First-principles data

compound, case, functional, remark, energy of the segregated solute minus that of the solute on a substitutional site in bulk Cu [eV]
"Ni at the Cu/β-Si3N4 coincidence phase boundary, (111) plane of Cu against (0001) plane of β-Si3N4", "substituting on the most open Cu site, one solute atom per 0.50 nm², matched at 9:1 surface cells, rotated by 0°, Si3N4 strained by -0.3% and -0.3%", r2SCAN, "not checked against measurements; an idealized interface, with no sites tried inside the Si3N4", 0.19
S at the Σ11 (113)[1-10] symmetric tilt grain boundary in fcc Cu, "substituting for Cu 2.2 Å from the boundary plane, one solute atom per 0.85 nm²", r2SCAN, this method missed its lab check, -0.09